{"formula": "a single Cr adatom at an A step (with a square microfacet) of Cu(111)", "xc": "RPBE", "remark": "the same calculation in r2SCAN+rVV10 missed its lab check on barriers", "upper-terrace diffusion barrier (hopping) [eV]": 0.032, "step-edge diffusion barrier (hopping along the step's foot) [eV]": 0.201, "energy barrier for an adatom at the upper step edge to hop down to the lower terrace [eV]": 0.522, "Ehrlich–Schwoebel barrier for hopping (step-descent saddle energy minus terrace saddle energy) [eV]": 0.506, "E_a for step descent by exchange (initial state at the upper step edge) [eV]": 0.405, "additional step-edge barrier for exchange descent, taken as descent saddle energy minus terrace saddle energy [eV]": 0.389}
{"formula": "single Rh adatom at a square-microfacet (A-type) step on the Au(111) surface", "xc": "RPBE", "remark": "the same calculation in r2SCAN+rVV10 missed its lab check on barriers; the adatom is metastable, as it's lower once it enters or rearranges the surface", "upper-terrace diffusion barrier (hopping) [eV]": 0.174, "step-edge diffusion barrier (hopping along the step's foot) [eV]": 0.683, "energy barrier for an adatom at the upper step edge to hop down to the lower terrace [eV]": 0.556, "Ehrlich–Schwoebel barrier for hopping (step-descent saddle energy minus terrace saddle energy) [eV]": 0.294, "E_a for step descent by exchange (initial state at the upper step edge) [eV]": 0.016, "additional step-edge barrier for exchange descent, taken as descent saddle energy minus terrace saddle energy [eV]": -0.247}